DFT results

Calculations on fluorite-type SiO2 (Fm-3m) with LDA (remark: doubtful: it includes the strain energy of another functional's geometry) yield an energy relative to the C2/c structure of 946.6 meV/atom.